GGA-PBEsol run on AgAu3C4N4S4 in Pm finished: mean Ag NN distance = 2.084 Å, mean Au NN distance = 2.006 Å